First-principles data

We ran r2SCAN+rVV10 shifted to the HSE06 gap on Ba2OS (R-3m) and found that its ordinary index n_o at 589 nm (E ⊥ c) is 2.14 and its RI at 589 nm (along c) is 2.18. We ran r2SCAN on ScPdCuIn (F-43m) and found that its real part of the dielectric function at 633 nm is -7.3 and its ε″(633 nm) is 7.6.